r2SCAN gives S-site N in the core of the 30° S-core Shockley partial in zinc monosulfide (ZnS) (F4̄3m) (Burgers vector 1/6⟨112⟩, line along ⟨110⟩, glide plane (111), core structure: glide set, unreconstructed, one defect per 15.2 Å of line) (remark: not checked against measurements; includes the potential of a charged line, which depends on the cell) a +1/0 charge-state transition energy at the dislocation core, referenced to the bulk valence band edge of 1.19 eV and a 0/-1 charge-state transition energy at the dislocation core, referenced to the bulk valence band edge of 1.55 eV.

r2SCAN predicts that V_Si at the vacancy-type Frank partial dislocation in elemental silicon (Si) (Fd3̄m) (Burgers vector 1/3⟨111⟩, line along ⟨110⟩, fault plane (111), core structure: 5/7 ring, with every atom fourfold, one defect per 15.4 Å of line) (remark: not checked against measurements) has a +1/0 charge-state transition energy at the dislocation core, referenced to the bulk valence band edge of 0.27 eV, a Fermi level above the bulk VBM at which the defect in the bulk changes between charge states +1 and 0 of 0.03 eV, a Fermi level above the bulk VBM at which the defect in the bulk changes between charge states 0 and -1 of 0.56 eV and a Fermi level above the bulk VBM at which the defect in the bulk changes between charge states -1 and -2 of 0.70 eV.

r2SCAN gives interstitial H at the full screw dislocation core in zinc telluride (ZnTe) (F4̄3m) (Burgers vector 1/2⟨110⟩, line along ⟨110⟩, lowest-energy core found, one defect per 17.3 Å of dislocation line) (remark: not checked against measurements) a +1/-1 charge-state transition energy at the dislocation core, referenced to the bulk valence band edge of 0.51 eV and a Fermi level above the bulk VBM at which the defect in the bulk changes between charge states +1 and -1 of 0.82 eV.

r2SCAN gives Ga replacing As at the Ga-core 60-degree full dislocation in gallium monoarsenide (GaAs) (F4̄3m) (Burgers vector 1/2⟨110⟩, line along ⟨110⟩, glide plane (111), core structure: glide set, with a 5/7 ring and a single period, one defect per 16.0 Å of line) (remark: not checked against measurements) a Fermi level above the bulk VBM at which the defect in the bulk changes between charge states +1 and 0 of 0.05 eV, a Fermi level above the bulk VBM at which the defect in the bulk changes between charge states 0 and -1 of 0.21 eV and a Fermi level above the bulk VBM at which the defect in the bulk changes between charge states -1 and -2 of 0.52 eV.

HSE06 on r²SCAN geometries predicts that Cr substituting for Ga at an a-type threading edge dislocation (TED) in gallium mononitride (GaN) (P6₃mc) (Burgers vector 1/3⟨11-20⟩, line along [0001], glide plane (1-100), core structure: 8 ring, one defect per 10.4 Å of line) (remark: not checked against measurements) has a Fermi level above the bulk VBM at which the defect in the bulk changes between charge states 0 and -1 of 3.01 eV.

r2SCAN predicts that V on Al's site at the threading edge (a-type) dislocation in AlN (P63mc) (Burgers vector 1/3⟨11-20⟩, line along [0001], glide plane (1-100), core structure: 4 ring, one defect per 10.0 Å of line) (remark: not checked against measurements) has a +2/+1 charge-state transition energy at the dislocation core, referenced to the bulk valence band edge of 1.20 eV, a +1/0 charge-state transition energy at the dislocation core, referenced to the bulk valence band edge of 1.70 eV, a 0/-1 charge-state transition energy at the dislocation core, referenced to the bulk valence band edge of 2.92 eV, a Fermi level above the bulk VBM at which the defect in the bulk changes between charge states +2 and +1 of 1.16 eV, a Fermi level above the bulk VBM at which the defect in the bulk changes between charge states +1 and 0 of 2.00 eV and a Fermi level above the bulk VBM at which the defect in the bulk changes between charge states 0 and -1 of 4.18 eV.

r2SCAN gives interstitial H at the core of the 30° Shockley partial dislocation with Cd core atoms in cadmium(II) telluride (CdTe) (F4̄3m) (Burgers vector 1/6⟨112⟩, line along ⟨110⟩, glide plane (111), core structure: glide set, unreconstructed, one defect per 18.5 Å of line) (remark: not checked against measurements) a Fermi level above the bulk VBM at which the defect in the bulk changes between charge states +1 and -1 of 1.01 eV.

r2SCAN predicts that F_C substitutional defect in the C core of a pure-edge Lomer dislocation in carborundum (SiC) (F4̄3m) (Burgers vector 1/2⟨110⟩, line along ⟨110⟩, glide plane (001), core structure: 5/7 ring, one defect per 12.3 Å of line) (remark: not checked against measurements; an electronic state is unsure; the crystal between the cell's cores is strongly sheared) has a +1/0 charge-state transition energy at the dislocation core, referenced to the bulk valence band edge of 1.32 eV, a Fermi level above the bulk VBM at which the defect in the bulk changes between charge states +3 and +2 of 0.66 eV and a Fermi level above the bulk VBM at which the defect in the bulk changes between charge states +2 and +1 of 0.87 eV.

r2SCAN predicts that P-site Bi in the core of the 30° P-core Shockley partial in indium monophosphide (InP) (F4̄3m) (Burgers vector 1/6⟨112⟩, line along ⟨110⟩, glide plane (111), core structure: glide set, with its core atoms paired along the line, one defect per 16.7 Å of line) (remark: not checked against measurements) has a 0/-2 charge-state transition energy at the dislocation core, referenced to the bulk valence band edge of 0.94 eV.

HSE06 on r²SCAN geometries predicts that Si_As at the Al core of the 30° Shockley partial dislocation in aluminium arsenide (AlAs) (F4̄3m) (Burgers vector 1/6⟨112⟩, line along ⟨110⟩, glide plane (111), core structure: glide set, with its core atoms paired along the line, one defect per 16.1 Å of line) (remark: not checked against measurements; includes the potential of a charged line, which depends on the cell) has a +1/-1 charge-state transition energy at the dislocation core, referenced to the bulk valence band edge of 1.23 eV.